r²SCAN+rVV10 gives Li2TaNbO4 in Amm2 a volumetric mass density of 7.76 g/cm^3, an energy relative to competing phases of -4 meV per atom and a cohesive energy of the solid of 6.37 eV per atom.

DFT (r2SCAN) gives NaWO3 in Pnma a heat of formation of -2.3 eV per atom.

r²SCAN+rVV10 gives Si₂O₃Se in C2 an average volume per atom of 17 Å³/atom.

RPBE predicts that the (0001) surface of SmNb4S8 in P63/mmc has a DFT-RPBE CO adsorption energy of -0.50 eV.